K2 Pt1 Se1 Te1 (space group Imm2, orthorhombic) | r2SCAN+rVV10 | per-atom electron population of the occupied Te(5p) states 4.7 | tellurium 5p band centre (filled states only, valence band top at zero) -2.40 eV | per-atom electron population of the occupied Se(4p) states 4.8 | selenium 4p band centre (filled states only, valence band top at zero) -2.47 eV
Nb4 O5 (space group P4_2/nmc, tetragonal) | r2SCAN | per-atom electron population of the occupied Nb(4d) states 3.3 | niobium 4d band centre (filled states only, valence band top at zero) -3.23 eV | per-atom electron population of the occupied O(2p) states 4.9 | oxygen 2p band centre (filled states only, valence band top at zero) -5.82 eV
Hf1 Zn2 Zr1 (space group P4/mmm, tetragonal) | r2SCAN | per-atom electron population of the occupied Hf(5d) states 3.6 | normalized first moment of the occupied Hf 5d projected density of states about EF -1.98 eV | per-atom electron population of the occupied Zr(4d) states 3.5 | normalized first moment of the occupied Zr 4d projected density of states about EF -1.69 eV | per-atom electron population of the occupied Zn(3d) states 9.9 | normalized first moment of the occupied Zn 3d projected density of states about EF -7.35 eV
C4H7N2O3PZn (space group P2_12_12_1, orthorhombic) | r2SCAN+rVV10 | per-atom electron population of the occupied O(2p) states 5.1 | oxygen 2p band centre (filled states only, valence band top at zero) -2.67 eV | per-atom electron population of the occupied N(2p) states 3.3 | nitrogen 2p band centre (filled states only, valence band top at zero) -4.60 eV | per-atom electron population of the occupied H(1s) states 0.7 | hydrogen 1s band centre (filled states only, valence band top at zero) -5.34 eV
Ba3 Cl2 Ir1 (space group C2/m, monoclinic) | r2SCAN+rVV10 | per-atom electron population of the occupied Ba(5p) states 5.9 | normalized first moment of the occupied Ba 5p projected density of states about EF -14.40 eV | per-atom electron population of the occupied Ir(5d) states 8.9 | normalized first moment of the occupied Ir 5d projected density of states about EF -2.13 eV | per-atom electron population of the occupied Cl(3p) states 5.8 | normalized first moment of the occupied Cl 3p projected density of states about EF -6.30 eV
FrZn2HP2O8 (space group Cmce) | r2SCAN | per-atom electron population of the occupied Zn(3d) states 9.9 | zinc 3d band centre (filled states only, valence band top at zero) -3.92 eV | per-atom electron population of the occupied H(1s) states 0.4 | hydrogen 1s band centre (filled states only, valence band top at zero) -7.45 eV | per-atom electron population of the occupied P(3p) states 1.1 | phosphorus 3p band centre (filled states only, valence band top at zero) -4.97 eV
Cu1 Ga3 Y3 (space group C2/m, monoclinic) | r2SCAN | per-atom electron population of the occupied Y(4d) states 2.0 | normalized first moment of the occupied Y 4d projected density of states about EF -1.87 eV | per-atom electron population of the occupied Cu(3d) states 9.7 | normalized first moment of the occupied Cu 3d projected density of states about EF -3.18 eV | per-atom electron population of the occupied Ga(4s) states 1.1 | normalized first moment of the occupied Ga 4s projected density of states about EF -6.35 eV
Pt7 Sn3 (space group C2/m, monoclinic) | r2SCAN | per-atom electron population of the occupied Pt(5d) states 9.1 | normalized first moment of the occupied Pt 5d projected density of states about EF -3.39 eV | per-atom electron population of the occupied Sn(5s) states 1.4 | normalized first moment of the occupied Sn 5s projected density of states about EF -8.21 eV | per-atom electron population of the occupied Sn(5p) states 2.5 | normalized first moment of the occupied Sn 5p projected density of states about EF -5.00 eV
Ga2 In1 La1 Pd2 (space group P-3m1, trigonal) | r2SCAN | per-atom electron population of the occupied La(5d) states 2.0 | normalized first moment of the occupied La 5d projected density of states about EF -2.02 eV | per-atom electron population of the occupied La(4f) states 0.1 | normalized first moment of the occupied La 4f projected density of states about EF -1.50 eV | per-atom electron population of the occupied Pd(4d) states 9.3 | normalized first moment of the occupied Pd 4d projected density of states about EF -3.35 eV
Au1 P2 Sc6 Se3 (space group C2/m, monoclinic) | r2SCAN | per-atom electron population of the occupied Sc(3d) states 1.9 | normalized first moment of the occupied Sc 3d projected density of states about EF -2.92 eV | per-atom electron population of the occupied Au(5d) states 9.6 | normalized first moment of the occupied Au 5d projected density of states about EF -5.41 eV | per-atom electron population of the occupied P(3p) states 4.1 | normalized first moment of the occupied P 3p projected density of states about EF -3.42 eV
CuAg2In2 (space group C2/c) | r2SCAN | per-atom electron population of the occupied Cu(3d) states 9.8 | normalized first moment of the occupied Cu 3d projected density of states about EF -3.09 eV | per-atom electron population of the occupied Ag(4d) states 9.8 | normalized first moment of the occupied Ag 4d projected density of states about EF -5.29 eV | per-atom electron population of the occupied In(5s) states 1.3 | normalized first moment of the occupied In 5s projected density of states about EF -5.67 eV
Ti1 W3 (space group Fm-3m, cubic) | r2SCAN | per-atom electron population of the occupied Ti(3d) states 2.9 | normalized first moment of the occupied Ti 3d projected density of states about EF -1.61 eV | per-atom electron population of the occupied W(5d) states 5.0 | normalized first moment of the occupied W 5d projected density of states about EF -2.33 eV
Ag1 Lu1 Se2 (space group P2_12_12_1, orthorhombic) | r2SCAN | per-atom electron population of the occupied Ag(4d) states 9.8 | silver 4d band centre (filled states only, valence band top at zero) -3.61 eV | per-atom electron population of the occupied Lu(5d) states 1.9 | per-atom electron population of the occupied Lu(4f) states 14 | lutetium 4f band centre (filled states only, valence band top at zero) -5.03 eV | per-atom electron population of the occupied Se(4p) states 4.8
weberite-type Na2Te2O7 | r2SCAN | per-atom electron population of the occupied Te(5s) states 0.7 | tellurium 5s band centre (filled states only, valence band top at zero) -9.89 eV | per-atom electron population of the occupied Te(5p) states 1.3 | tellurium 5p band centre (filled states only, valence band top at zero) -6.02 eV | per-atom electron population of the occupied O(2p) states 5.0 | oxygen 2p band centre (filled states only, valence band top at zero) -2.62 eV
W2NiP3 (space group C2/m) | r2SCAN | per-atom electron population of the occupied W(5d) states 5.2 | normalized first moment of the occupied W 5d projected density of states about EF -3.54 eV | per-atom electron population of the occupied Ni(3d) states 8.8 | normalized first moment of the occupied Ni 3d projected density of states about EF -2.61 eV | per-atom electron population of the occupied P(3p) states 3.6 | normalized first moment of the occupied P 3p projected density of states about EF -4.89 eV
F1 O4 S1 Tl3 (space group P-43m, cubic) | r2SCAN | per-atom electron population of the occupied O(2p) states 4.9 | oxygen 2p band centre (filled states only, valence band top at zero) -3.28 eV | per-atom electron population of the occupied F(2p) states 5.6 | fluorine 2p band centre (filled states only, valence band top at zero) -2.59 eV